Computed values

[RPBE-D3//r2SCAN+rVV10] Al(NMe2)3 adsorbed on α-cristobalite SiO2(101) with 4.9 single silanols per nm², molecularly adsorbed at 0.61 per nm² (remark: the same calculation in r2SCAN+rVV10 missed its lab check; counts from the monomer, though the vapour can be largely dimers; at best metastable, as a reacted form is lower in r2SCAN+rVV10): energy of adsorption, negative when adsorption is favorable = -1.32 eV
[ωB97M-V//r2SCAN+rVV10] CoCp(CO)2 adsorbed on Si(111), with one H on each top Si atom, molecularly adsorbed at 0.87 per nm² (remark: not checked against measurements): energy of adsorption, negative when adsorption is favorable = -0.45 eV
[r2SCAN+rVV10] SiMe3(NHSiMe3) adsorbed on amorphous Al2O3 with 7.2 F per nm², coverage 0.45 per nm², intact (remark: not checked against measurements; one small patch, and a learned potential made the glass; the surface is metastable, as it has a lower form; a bond of the surface opens): energy of adsorption, negative when adsorption is favorable = -1.72 eV
[r2SCAN+rVV10] WCl5 adsorbed on amorphous HfO2 with 6.7 OH per nm², coverage 0.84 per nm², intact (remark: not checked against measurements; one small patch, and a learned potential made the glass; a bond of the surface opens): energy of adsorption, negative when adsorption is favorable = -3.00 eV